Within r2SCAN-D4/SMD//B3LYP-D4, the Sn-O bond-breaking step in wet etching of a tin-oxo resist by aqueous HF (cluster model Sn(OH)3-OSn(OH)2CH3) (with 3 more explicit water molecules and 1 mol dm⁻³ etchant, entering group attaches to the metal first, not the most favourable route found) (remark: this method missed its lab check; the metal has fewer neighbors than in many solids, so may react far more easily than its film; the metal may hold too few waters; ωB97M-V's barriers on metals are below measured ones; forms with a further bridge, which can be much lower, were left out) is found to have a free energy of activation ΔG_act (25 °C, max. rise from reactants or any prior minimum) of 38.1 kJ/mol.
Within optB88-vdW//rev-vdW-DF2, the reaction Ru(dmpd)2* → Ru(CH3C(CH2)CHC(CH2)CH2)(dmpd)* + H* on Ru(10-15) precovered with 1.2 dmpd per nm² (1.69 nm² cell, dmpd: 2,4-dimethylpentadienyl) (remark: the same calculation in rev-vdW-DF2 missed its lab check on clean surfaces' barriers) is found to have a transition-state energy referenced to the vapor-phase reactant of -2.76 eV.
Within HSE06 ΔSCF, an N atom (bonded to 3 Si at 1.67 to 1.73 Å; 4.3 Å from the defect's centre; 3.7 Å into the amorphous Si3N4 from the other interface) at interstitial H (charge -1; 4.6 Å into the amorphous Si3N4 from the interface) in a stack of Si3N4/Si(001) (remark: atoms' shifts narrowly missed their lab check; one small model of the interface) is found to have a N 1s CLS vs. the same atom with the defect absent of -0.16 eV.
Within r2SCAN molecular dynamics, one impact of a neutral 75 eV Ar atom on clean Mo(110) (normal impact, in-plane distance from the aim point 0.87 Å for outermost-layer Mo and 0.84 Å for Mo at depth 2.1 Å, sample at 0 K, depths referenced to the topmost host atom, negative outward) (remark: one trajectory, not a mean) is found to have a total kinetic energy of the slab atoms after 0.7 fs of 0.00 eV, a total kinetic energy of the slab atoms after 4.1 fs of 0.00 eV, a total kinetic energy of the slab atoms after 7.5 fs of 0.00 eV, a total kinetic energy of the slab atoms after 10.9 fs of 0.00 eV, a total kinetic energy of the slab atoms after 14.4 fs of 0.08 eV and a total kinetic energy of the slab atoms after 18.4 fs of 4.86 eV.
Ir migration by the vacancy mechanism in TiSi (space group Pnma) (on Si's site, paired with a vacancy of Si, axes b < c < a, rich limits set by the pure elements or spontaneous vacancies, ignoring other compounds) was studied in optB86b-vdW on r2SCAN geometries (remark: the same calculation in r2SCAN missed its lab check; an upper bound; diffusion in real samples may be far faster), where its Ea for diffusion, equilibrium cv, Ti-rich equals 3.63 eV and its Ea for diffusion, equilibrium cv, Si-rich equals 5.17 eV.
Bi diffusion by exchange with a vacancy in MoC (space group No. 187) (substitutional on the Mo site, paired with V_Mo) was studied in DFT-r2SCAN, where its net atomic charge of Bi from Bader analysis, lowest-energy state equals 0.67 e, its magnetic moment of the bismuth atom in the minimum-energy configuration equals 0 μB, its defect-induced volume change upon relaxation, lowest-energy state equals 5.7 Å3, its shortest Bi-C distance in the lowest-energy state equals 2.27 Å and its shortest Bi-Mo distance in the lowest-energy state equals 2.90 Å.
the loss of one H atom from adsorbed CH2CHNH2 to the Co/Si-terminated CoSi2(110) surface, leaving CHCHNH2* and H* was studied in rev-vdW-DF2 (remark: not checked against measurements), where its reaction energy with each species adsorbed separately equals 0.07 eV.
Within rev-vdW-DF2, the reaction ZrF4* + H* -> ZrF3* + HF* on silicon-terminated ZrSi2(021) (axis order c < a < b) (remark: this method puts whole depositions too far uphill) is found to have a reaction energy with each species adsorbed separately of 1.41 eV.
H elimination from adsorbed SiH3Cl to adsorbed SiH2Cl on Si-terminated PtSi(011) (lattice axes b < a < c) carrying 17.7 Pt/nm² (periodic surface cell of 1.58 square nanometres) was studied in harmonic transition-state theory on RPBE//rev-vdW-DF2 (remark: an adsorbed state may be short-lived; the path may rise further; only an estimate, as no saddle converged; further bonds break past the saddle), where its log10 of the reverse reaction rate per site in s⁻¹ at unit coverages and 300 °C equals 1.3.
Within DFT-HSE06, Mo_{Al} in wurtzite AlN (charge +2, spin 1/2, about Cs symmetry, nucleus: Al with 4 N at 1.86 to 1.96 Å, 3.08 Å from the atom with the most spin, mean of 2 alike) is found to have an e²qQ/h of ²⁷Al of 9.82 MHz, an electric field gradient asymmetry parameter of 0.41, a local spin population from Voronoi analysis of 0.007 electrons, a spin-up minus spin-down s occupation in the atom's PAW sphere of 0.003 electrons, a p-projected spin magnetization within the atom's PAW sphere of 0.003 electrons and an atomic d spin population ρd (PAW sphere) of 0.001 electrons.
Within DD-r2SCAN, Ge on Si's site next to P on Si's site in β-Si3N4 (space group P63/m) (in its lowest form at each charge) (remark: not checked against measurements) is found to have a trace of the relaxation volume tensor for q = -1, EF at the VBM of 5.7 Å3, a defect relaxation volume in charge state -1 at EF = E_CBM of 3.5 Å3, a slope of defect formation energy vs. (001) biaxial tensile strain, charge state -1, Fermi level at VBM of -270 meV/%, a strain derivative of the defect formation energy for uniaxial stress along [100] (tensile strain positive), charge state -1, EF at the VBM, minimum over defect orientations of -106 meV/% and an upper limit over orientations of the formation energy vs. tensile strain slope, uniaxial stress along [100], charge -1, Fermi energy at the valence band edge of -27 meV/%.
a shorted capacitor of wurtzite AlN (0001) between Pt(111) electrodes (8 cation planes thick, fcc Pt strained to fit the film, abrupt single-domain model, with 2/3 N added for each outermost cation at its top interface, polarized toward the top interface) was studied in LDA on r2SCAN+rVV10 geometries (remark: not checked against measurements; an electrode reconstructed; an electrode reconstructed in the reference capacitor), where its change in electron barrier height at the top interface relative to the stoichiometric interface equals -0.14 eV.